First-principles data

When gaseous NF2Cl⁻ (doublet, in loosely held pieces, anion of: chlorodifluoroamine) is calculated with ωB97X-D3(BJ), the shortest d(N–F) is 1.356 Å and the r(N-Cl) is 2.985 Å.